First-principles data

C3H3MnNaO6 [#198] was studied in r2SCAN+U+rVV10, where its paramagnetic Curie–Weiss temperature equals -1.7 K.
Within r2SCAN shifted to the HSE06 gap, Zn3Ga2(SeO3)6 [P21/c] is found to have a photon energy hν at the 1 per micron onset of direct absorption of 5.68 eV, a theoretical absorption onset relative to the band gap of 0.08 eV, a photon energy hν at the 10 per micron onset of direct absorption of 5.91 eV, an α_dir(589 nm) of 0.00 per μm and a limiting efficiency of a 0.5-micrometre-thick solar cell based on the direct absorption spectrum of 0.0 %.
Ga2TeS2 [Cc] was studied in r2SCAN+rVV10, where its number of 4s electrons per gallium atom in filled states equals 1.0, its centroid of the occupied Ga 4s PDOS (E_VBM = 0) equals -7.33 eV, its number of 4p electrons per gallium atom in filled states equals 1.7, its number of 5s electrons per tellurium atom in filled states equals 1.7, its centroid of the occupied Te 5s PDOS (E_VBM = 0) equals -10.59 eV and its number of 5p electrons per tellurium atom in filled states equals 4.1.
Zr3Co4Ga2 [#12] was studied in r2SCAN meta-GGA, where its largest sphere-integrated spin magnetic moment equals 1.15 Bohr magnetons.
Within r2SCAN meta-GGA, Y3Cu6Sn5 [Immm] is found to have a single-crystal elastic constant C11 of 169 GPa, a single-crystal elastic constant C12 of 73.5 GPa, a single-crystal elastic constant C13 of 58.6 GPa, a single-crystal elastic constant C22 of 139 GPa, a single-crystal elastic constant C23 of 59.2 GPa and a single-crystal elastic constant C33 of 158 GPa.
Within r2SCAN+rVV10, RbSrZnBr5 [#15] is found to have a number of 4p electrons per rubidium atom in filled states of 6.0, a centroid of the occupied Rb 4p PDOS (E_VBM = 0) of -8.91 eV, a number of 3d electrons per zinc atom in filled states of 10, a centroid of the occupied Zn 3d PDOS (E_VBM = 0) of -5.20 eV, a number of 4p electrons per bromine atom in filled states of 5.7 and a centroid of the occupied Br 4p PDOS (E_VBM = 0) of -0.98 eV.
SrYPt2P2 [#164] was studied in r2SCAN meta-GGA, where its theoretical band gap E_g equals 0.00 eV.
Within r2SCAN shifted to the HSE06 gap, FrInH4 [#141] is found to have a photon energy hν at the 1 per micron onset of direct absorption of 5.45 eV, a theoretical absorption onset relative to the band gap of 0.40 eV, a photon energy hν at the 10 per micron onset of direct absorption of 5.73 eV, an α_dir(589 nm) of 0.00 per μm and a limiting efficiency of a 0.5-micrometre-thick solar cell based on the direct absorption spectrum of 0.0 %.
Within r2SCAN meta-GGA, Y2FeC2 [C2/m] is found to have a volume per atom of 16.0 Å3/atom.
CoMoO3(SeO3)·H2O [#2] was studied in r2SCAN+U, where its single-crystal elastic constant C24 equals -4.6 GPa, its single-crystal elastic constant C25 equals -5.9 GPa, its single-crystal elastic constant C26 equals -14.0 GPa, its single-crystal elastic constant C34 equals -11.6 GPa, its single-crystal elastic constant C35 equals -11.4 GPa and its single-crystal elastic constant C36 equals -17.6 GPa.
CuGaTiTe3 [#11] was studied in HSE06 hybrid DFT, where its theoretical band gap E_g equals 0.11 eV.
Within r2SCAN+rVV10, Rb4NaPa3Se8 [#166] is found to have a hull distance of 21 meV/atom, an E_coh per atom of 4.50 eV atom⁻¹, a calculated density of 5.57 g cm⁻³ and a formation energy E_f calculated with spin–orbit coupling (SOC) of -1.583 eV atom⁻¹.
Within r2SCAN meta-GGA, Sr5Zn2 [#15] is found to have a hull distance of 23 meV/atom, an E_coh per atom of 1.79 eV atom⁻¹ and a calculated density of 3.23 g cm⁻³.
Within r2SCAN+rVV10, C13H11ClN2O2 [#2] is found to have a hole effective mass m_h* at 9° to the [101] axis of 3.2 mₑ, a hole effective mass m_h* at 18° to the [1−10] axis of 21 mₑ and a hole effective mass m_h* at 34° to the [110] axis of 25 mₑ.
Na3Sc3GeO8 [#166] was studied in HSE06 hybrid DFT, where its theoretical band gap E_g equals 4.67 eV.
Within r2SCAN+rVV10, La4RuSe2S [#10] (remark: metallic, and in good metals electrons carry most of the heat) is found to have a Pugh's ratio B/G of 2.05, a longitudinal sound velocity v_L of 4.22 km s⁻¹, a transverse wave speed c_T of 2.29 km s⁻¹, a mean sound velocity v_m of 2.56 km s⁻¹, a Debye temperature θ_D of 252 K and a minimum lattice thermal conductivity of 0.54 W/m-K.
Within r2SCAN+U, CaNi2O4 [#57] is found to have a dE_g/dP of -7.4 meV/GPa, a theoretical V(dE_g/dV) of 1.08 eV, a theoretical volume deformation potential of the minimum direct band gap of 1.75 eV, a fractional change in magnetic moment per fractional change in volume of 0.94 and a hydrostatic bulk modulus of 145 GPa.
MgNH [#175] was studied in r2SCAN meta-GGA, where its mean Bader atomic volume of magnesium equals 5.5 Å3, its mean Bader atomic volume of nitrogen equals 22.1 Å3 and its mean Bader atomic volume of hydrogen equals 4.9 Å3.
Within r2SCAN with spin–orbit coupling, C6H4N4O2Zn [#19] is found to have a SOC-induced valence-band spin splitting of 3 meV and a SOC-induced conduction-band spin splitting of 0.00 meV.
RbGaGeSe3 [#63] was studied in r2SCAN+rVV10, where its number of 4p electrons per rubidium atom in filled states equals 6.0, its centroid of the occupied Rb 4p PDOS (E_VBM = 0) equals -11.71 eV, its number of 4s electrons per gallium atom in filled states equals 1.0, its centroid of the occupied Ga 4s PDOS (E_VBM = 0) equals -7.94 eV, its number of 4p electrons per gallium atom in filled states equals 1.7 and its number of 4s electrons per germanium atom in filled states equals 1.9.
FePt3 [#12] was studied in r2SCAN meta-GGA, where its ρλ along the worst axis equals 16.6 ×10⁻¹⁶ Ω m².
C16H13F6N5O [#1] was studied in r2SCAN+rVV10, where its number of 2p electrons per carbon atom in filled states equals 2.5, its centroid of the occupied C 2p PDOS (E_VBM = 0) equals -5.61 eV, its number of 1s electrons per hydrogen atom in filled states equals 0.7, its centroid of the occupied H 1s PDOS (E_VBM = 0) equals -5.61 eV, its number of 2p electrons per oxygen atom in filled states equals 4.7 and its centroid of the occupied O 2p PDOS (E_VBM = 0) equals -3.06 eV.
Within r2SCAN+rVV10, BaAu4Bi2 [#139] is found to have a mean Bader atomic volume of barium of 25.6 Å3, a mean Bader atomic volume of gold of 24.8 Å3 and a mean Bader atomic volume of bismuth of 24.7 Å3.
Rh2PdSb [I4/mmm] was studied in r2SCAN meta-GGA, where its density of states at the Fermi level equals 0.88 per eV per atom.